Computed values

Within HSE06 hybrid DFT, a (010)-oriented Cu2 S2 Se1 Si1 surface [Imm2] (5.5 Å film) is found to have a mean nearest-neighbour (NN) spacing of 2.180 Å, a height difference between the highest and lowest nuclei in the film of 3.712 Å and a shortest nearest-neighbor distance of 2.081 Å.

a (100)-oriented Ba1 Cu1 Sn1 surface [P4/nmm] (11.7 Å film) was studied in r2SCAN meta-GGA, where its mean nearest-neighbour (NN) spacing equals 2.858 Å, its height difference between the highest and lowest nuclei in the film equals 9.822 Å and its shortest nearest-neighbor distance equals 2.590 Å.

a (001)-oriented Cd1 Ga2 Ge1 O6 surface [C2/c] (5.2 Å film) was studied in r2SCAN meta-GGA, where its mean nearest-neighbour (NN) spacing equals 1.865 Å, its height difference between the highest and lowest nuclei in the film equals 4.402 Å and its shortest nearest-neighbor distance equals 1.752 Å.

Within HSE06 hybrid DFT, the (010) surface of Rb2SnZn2Te4 [C2/m] (4.4 Å film) is found to have a mean nearest-neighbour (NN) spacing of 2.812 Å, a height difference between the highest and lowest nuclei in the film of 2.318 Å and a shortest nearest-neighbor distance of 2.523 Å.

Within r2SCAN meta-GGA, a (110)-oriented Fe4 Hf3 Ta1 surface [P4/mmm] (4.3 Å film) is found to have a mean nearest-neighbour (NN) spacing of 2.502 Å, a height difference between the highest and lowest nuclei in the film of 2.530 Å and a shortest nearest-neighbor distance of 2.423 Å.

Within r2SCAN meta-GGA, a (0001)-oriented Pt3 V1 surface [P6_3/mmc] (4.5 Å film) is found to have a mean nearest-neighbour (NN) spacing of 2.571 Å, a height difference between the highest and lowest nuclei in the film of 2.351 Å and a shortest nearest-neighbor distance of 2.571 Å.

Within r2SCAN meta-GGA, a (111)-oriented In2 N1 Sc6 surface [Fm-3m] (20.6 Å film) is found to have a mean nearest-neighbour (NN) spacing of 2.413 Å, a height difference between the highest and lowest nuclei in the film of 18.25 Å and a shortest nearest-neighbor distance of 2.179 Å.

Within DFT (PBEsol), the (110) surface of BaPdZnSb2 [P4/nmm] (7.1 Å film) is found to have a mean nearest-neighbour (NN) spacing of 2.832 Å, a height difference between the highest and lowest nuclei in the film of 4.992 Å and a shortest nearest-neighbor distance of 2.600 Å.

Within r2SCAN meta-GGA, the (100) surface of La2Ni2In [P4/mbm] (11.3 Å film) is found to have a mean nearest-neighbour (NN) spacing of 2.692 Å, a height difference between the highest and lowest nuclei in the film of 10.29 Å and a shortest nearest-neighbor distance of 2.426 Å.

A (110)-cut slab of Ca2 In3 Pd2 (about 8 Å thick (on the ordered crystal's own axes), with Ba for the outermost Ca) was studied in DFT (PBEsol), where its mean nearest-neighbour (NN) spacing equals 2.776 Å, its vertical distance between the top and bottom atoms equals 7.604 Å and its nearest-neighbour distance from a substitution site to the rest of the slab equals 3.274 Å.

Within HSE06 hybrid DFT, the (100) surface of Ba2CdAsBi [Cmc21] (4.7 Å film) is found to have a mean nearest-neighbour (NN) spacing of 2.848 Å, a height difference between the highest and lowest nuclei in the film of 6.604 Å and a shortest nearest-neighbor distance of 2.608 Å.

Within HSE06 hybrid DFT, a (010)-oriented Ba1 I2 O6 surface [C2/c] (7.9 Å film) is found to have a mean nearest-neighbour (NN) spacing of 1.900 Å, a height difference between the highest and lowest nuclei in the film of 6.602 Å and a shortest nearest-neighbor distance of 1.784 Å.

a (101)-oriented Ag4 Cu1 Zn5 surface [P4/mmm] (11.5 Å film) was studied in r2SCAN meta-GGA, where its mean nearest-neighbour (NN) spacing equals 2.619 Å, its height difference between the highest and lowest nuclei in the film equals 12.18 Å and its shortest nearest-neighbor distance equals 2.439 Å.

Within HSE06 hybrid DFT, a (100)-oriented Ba1 O3 Sr2 surface [Immm] (9.2 Å film) is found to have a mean nearest-neighbour (NN) spacing of 2.471 Å, a height difference between the highest and lowest nuclei in the film of 7.487 Å and a shortest nearest-neighbor distance of 2.376 Å.

The (001) surface of tetragonal YC2 [I4/mmm] (9.2 Å film) was studied in r2SCAN meta-GGA, where its mean nearest-neighbour (NN) spacing equals 1.654 Å, its height difference between the highest and lowest nuclei in the film equals 7.456 Å and its shortest nearest-neighbor distance equals 1.287 Å.

a (110)-oriented Ca1 Ge1 Sr1 surface [F-43m] (13.0 Å film) was studied in r2SCAN meta-GGA, where its mean nearest-neighbour (NN) spacing equals 3.130 Å, its height difference between the highest and lowest nuclei in the film equals 10.75 Å and its shortest nearest-neighbor distance equals 3.013 Å.